We ran ωB97X-D3(BJ) on the abstraction Ta(CH3)3Cl2(g) + Cl(g) → Ta(CH2)(CH3)2Cl2(g) + HCl(g) and found that its C–H bond distance (reacting bond, first reactant) is 1.10 Å, its C–H Mayer bond order in the first reactant (reacting bond) is 0.93, its Hirshfeld charge of Ta in the first reactant is 0.68 e and its Hirshfeld (stockholder) charge on the carbon atom at the site of reaction in the first reactant is -0.27 e.